First-principles data

dissociation of adsorbed Si$_{3}$H$_{8}$ into SiH$_{3}$SiH$_{2}$SiH$_{2}$* and H* on Ni-terminated δ-Ni$_{2}$Si(100) (lattice parameters b < a < c) bearing 13.4 Si atoms per nm², simulation cell of 1.05 nm² in the surface plane
functional: rev-vdW-DF2
remark: this method missed its lab check on clean surfaces' barriers; the surface itself rearranges; it binds differently on the clean surface
energy of the transition state less that on the clean surface, both relative to the gas: 3.43 eV

VSi2 (P6222), N migration by the interstitial mechanism, in the fastest direction, within the (001) plane, under 1 bar of N2, as if the solution stayed dilute and no compound formed
functional: PBEsol + harmonic transition-state theory on rescaled r²SCAN geometries and vibrations
remark: not checked against measurements
log10 of the permeability in atoms/(m s) (100 °C): -11.6
log10 of the permeability in atoms/(m s) (400 °C): 1.3
log10 of the permeability in atoms/(m s) (800 °C): 7.4

aqueous oxidation of the Si-Sb bond of SiH2(OH)-SbH2 (a cluster model of antimony-doped silicon) by H2SO5, 3 additional explicit water molecules, 1 M preassociated etchant, single-step oxidation
functional: LC-ωPBE-D3(BJ)/SMD//B3LYP-D4
remark: this method missed its lab check
Gibbs energy of the reactant complex relative to the separated reactants (25 °C): 12.2 kJ/mol
Gibbs energy of the transition state relative to the separated reactants (Si-O forms, Sb-O forms, Si-Sb breaks, O-O breaks and 2 H transfers, 25 °C): 65.6 kJ/mol
Gibbs energy of the product complex relative to the separated reactants (25 °C): -437.2 kJ/mol

tantalum nitride (P-6m2), (01-12) facet, WC-type structure, 16.3 Å slab cleaved between planes 0.42 Å apart into N- and Ta-terminated faces, reconstructed in a 2.94 × 11.69 Å cell, Ta-terminated face, N atom 1.99 Å below the outermost atom
functional: r2SCAN meta-GGA
remark: r2SCAN probably overstates the clean faces' magnetism
Bader charge: -1.60 e
shortest N-Ta distance: 2.124 Å
atomic magnetic moment: 0.01 μB

sinoite (disilicon dinitride oxide), vanadium-for-Si substitution, N↑ − N↓ equivalent to 0 μB at q = +1 and 1 μB at q = 0
functional: DD-r²SCAN
remark: such values missed their lab check
emission width at 0 K (electron capture at charge +1): 0.65 eV
emission width at 0 K (hole capture at charge 0): 0.63 eV

monoclinic hafnium oxide (P2$_{1}$/c), interstitial Ni atom, N↑ − N↓ equivalent to 1 μB at q = -1 and 0 μB at q = -2
functional: HISS
remark: one charge is never the lowest (negative U); a lower electronic state was found; such values missed their lab check
relaxation energy (charge -1, from the geometry of charge -2): 1.91 eV
relaxation energy (charge -2, from the geometry of charge -1): 1.45 eV

a-In–Ga–Zn–O with cation ratio In:Ga:Zn = 3:1:1, O atom (bonded to 2 In, 1 Ga and 1 Zn; 2.94 Å from the defect) at an O vacancy holding one H (charge -1; as H on metal; the missing O was bonded to 2 In and 2 Zn; nearest metals Zn at 1.7 Å, Zn at 1.9 Å, In at 2.4 Å, Zn at 2.5 Å and Ga at 3.2 Å)
functional: LAK on r²SCAN geometries
remark: such values missed their lab check; a learned potential made the glass; it may ionize in a larger cell; metals trap two of the electrons, and in HSE06 such forms are almost never as stable as charge +1; includes a lasting rearrangement of the glass
quadrupole coupling C_Q of ¹⁷O: 1.51 MHz

carbon (Fd-3m), complex formed by a substitutional Si impurity and an interstitial H atom, total magnetic moment 0 μB for q = +1 and 1 μB for q = 0, metastable configuration at q = +1
functional: r2SCAN meta-GGA
remark: the pair isn't bound at some charges; such values missed their lab check
relaxation energy (charge +1, from the geometry of charge 0): 0.52 eV
relaxation energy (charge 0, from the geometry of charge +1): 2.04 eV

ordered Hf$_{0.5}$Zr$_{0.5}$O$_{2}$ (Pc), complex formed by a F-for-O substitution and a N-for-O substitution, polar orthorhombic phase, Hf and Zr in alternate (001) planes, charge -1, spin 1/2, on the O site with 1 Hf and 2 Zr at a mean 2.11 Å and the O site with 2 Hf and 2 Zr at a mean 2.19 Å, about C1 symmetry, nucleus: O with 2 Hf at 2.13 to 2.18 Å and 2 Zr at 2.14 to 2.18 Å, 2.18 Å from the atom with the most spin
functional: HSE06 hybrid DFT
principal ¹⁷O hyperfine value (smallest in size): 3.83 MHz
principal ¹⁷O hyperfine value (middle in size): 5.17 MHz
principal ¹⁷O hyperfine value (largest in size): -15.2 MHz
core-polarization part of the isotropic ¹⁷O hyperfine coupling: 3.70 MHz

a-In–Ga–Zn–O with cation ratio In:Ga:Zn = 3:1:2, O atom (neighbours Ga at 1.82 Å (which has 4 O), Zn at 1.91 Å (4 O), In at 2.13 Å (6 O)), defect-free, melt-quenched sample 7, broadened by 1 eV, energy scale aligned to the experimental peak of ZnO
functional: r²SCAN with half a core hole
remark: such values missed their lab check; a learned potential made the glass
onset of the O K-edge absorption (where the cross-section reaches 0.25 Mb): 532.11 eV
centroid of the O K-edge absorption (over 528 to 548 eV): 538.79 eV
peak energy of the O K-edge absorption (1st of 2 peaks): 534.6 eV
peak energy of the O K-edge absorption (2nd of 2 peaks): 536.9 eV

α-cristobalite SiO$_{2}$(101) surface with 4.9 single silanol groups per nm², surface O atom (bonded to H and Si, and to La of the adsorbate; donating an H bond to O; 0.1 Å above the adsorbate-free surface's top heavy atom) beside intact adsorbed La(iPrCp)3, 0.61 nm⁻² coverage
functional: r²SCAN on r²SCAN+rVV10 geometries
Bader charge of O (ground state): -1.51 e
Bader charge of O (with the core hole, counting its charge): -0.93 e

V_O near the interface of orthorhombic Hf$_{0.5}$Zr$_{0.5}$O$_{2}$ with its (100) face on amorphous Al$_{2}$O$_{3}$, interface 1, depth 2.3 Å into a-Al$_{2}$O$_{3}$, 3 aluminum neighbors
functional: HSE06 hybrid DFT
remark: one site in one model
net spin moment (charge state 0): 0.00 μB
shortest distance across the vacancy, Al-Al (charge state 0): 2.81 Å

amorphous indium-gallium oxide (3:1 In:Ga), O atom (bonded to 3 Ga; 3.11 Å from the defect) at an O vacancy holding one H (charge -1; as H on metal; the missing O was bonded to 3 In and 1 Ga; nearest metals In at 2.1 Å, In at 2.2 Å, Ga at 2.5 Å, In at 2.7 Å and In at 3.6 Å)
functional: r2SCAN meta-GGA
remark: such values missed their lab check; a learned potential made the glass; it may ionize in a larger cell; metals trap two of the electrons, and in HSE06 such forms are almost never as stable as charge +1
quadrupole coupling C_Q of ¹⁷O: 5.04 MHz
field-gradient asymmetry η: 0.14

wurtzite ZnO (P63mc), Cu on Zn's site next to Mg on Zn's site, charge +1, spin 1, about C1 symmetry, nucleus: Cu with 4 O at 1.89 to 1.90 Å, part of the defect and with the most spin
functional: r²SCAN on HSE06 geometries
remark: transition-metal guests' couplings missed their lab check; the orbital term is left out, and may be large
axial ⁶³Cu hyperfine coupling b (A∥ = a + 2b): 37.4 MHz

theta-alumina, complex formed by a N-for-O substitution and an interstitial H atom, charge -1, spin 1/2, on the O site with 3 Al at a mean 1.83 Å, about Cs symmetry, nucleus: O with 3 Al at 1.79 to 1.86 Å, 2.39 Å from the atom with the most spin, mean of 2 alike
functional: HSE06 hybrid DFT
remark: this charge is never the stable one
isotropic ¹⁷O hyperfine coupling a: -68.8 MHz
axial ¹⁷O hyperfine coupling b (A∥ = a + 2b): -4.69 MHz
quadrupole coupling eQVzz/h of ¹⁷O: 2.93 MHz
field-gradient asymmetry η: 0.08
net spin on the atom (in its Voronoi cell): 0.037 electrons
net s spin on the atom (in its PAW sphere): 0.007 electrons

Si–N bond cleavage by HF$_{2}$⁻ at SiF$_{2}$-NH in the SiF$_{2}$NH(SiH$_{2}$NH)$_{3}$ ring (silicon nitride cluster model) in aqueous solution, associative attack at 1 molar etchant, with 3 more water molecules included explicitly
functional: ωB97M-V/C-PCM//B3LYP-D4
remark: this method missed its lab check; the change with temperature is unreliable; ωB97M-V's Si-N barriers are far below those from measured etch rates
log10 of the Eyring rate per bond in s⁻¹ (80 °C, 1 mol/L of etchant): 5.6